First-principles data

DFT (LDA) gives AgAu2Y3Cd2Mg [Amm2] (remark: doubtful: it includes the strain energy of another functional's geometry) a formation energy referenced to the P-62m phases of Mg3Y3Au2Ag and Cd3Y3Au2Ag of -11.91 meV/atom. DFT (LDA) gives AgAu2Y3CdMg2 [Amm2] (remark: doubtful: it includes the strain energy of another functional's geometry) a formation energy referenced to the P-62m phases of Mg3Y3Au2Ag and Cd3Y3Au2Ag of -11.47 meV/atom.